DFT results

At the RPBE//r²SCAN+rVV10 level, the etch step *RuO2 + *Cl → RuO2Cl(g) (the Ru is an adatom, and takes Cl from the terrace) on Ru(0001) with 1.0 Cl per nm² on its terrace (1.01 nm² cell) (remark: not checked against measurements; a structure isn't fully relaxed; its electronic state is in doubt) shows an E_rxn to the adsorbed product state of 1.01 eV. At the PBE0-D3(BJ) on r²SCAN+rVV10 geometries level, the reaction Hf-O + H2O → Hf-OH + H-O of one molecule with one Hf-O bond in glassy HfAl₂O₅ (minimum from a search over such bonds) (remark: the same calculation in r2SCAN+rVV10 missed its lab check on reaction energies; a learned potential made the glass; the search is unsure in glasses with a metal; the attacked bond doesn't fully break) shows a reaction energy relative to the gas-phase molecule and the pristine glass (negative = exothermic) of -1.35 eV.